DFT results

| compound | space group | theory | net magnetic moment [μB per atom] |
|---|---|---|---|
| trigonal CuMn2O6 | P-31m, no. 162 | r2SCAN+U+rVV10 | 0.00 |
| Cu3Ir4O12 | Im-3 | r²SCAN | 0.27 |
| Cs3RbMn2Cl9 | P-3m1 | r2SCAN+U+rVV10 | 0.60 |
| triclinic Cr5InS8 | P1, no. 1 | r²SCAN | 0.00 |
| monoclinic K3PaPu2Te6 | C2/m, no. 12 | r2SCAN+rVV10 | 1.00 |
| Sr2VWO6 | C2/m | r2SCAN+U | 0.00 |
| rhombohedral PaPu2Zn6 | R-3m, no. 166 | r²SCAN | 1.38 |
| triclinic C14H26CoO6 | P-1, no. 2 | r2SCAN+rVV10 | 0.06 |